formula & space group & case & theory & minimum over k of Ec(k) − Ev(k) in r2SCAN-based G0W0 [eV] & Eg,dir − Eg (G0W0 on r2SCAN) [eV] \\
\hline
CsSrCl3 & Cmcm, no. 63 & start: r²SCAN & G₀W₀@r2SCAN & 8.54 & 0.00 \\